DFT results

Compound & System & Theory & Remark & E(+1/0) − E$_V$ in terms of the 4H-SiC valence band edge [eV] & E(0/-1) − E$_V$ in terms of the 4H-SiC valence band edge [eV] \\
\hline
near-interfacial H_i defect in the SiO$_2$-on-4H-SiC(1$\bar{1}$00) structure & d = 1.8 Å from interface 1 into a-SiO$_2$, bonding: 1 O (q = +1), 1 O (q = -1) & TASK & one site in one model; the H stays a proton, with its electrons on the stack's own atoms; the same calculation in HSE06 missed its lab check & 0.72 & 1.20 \\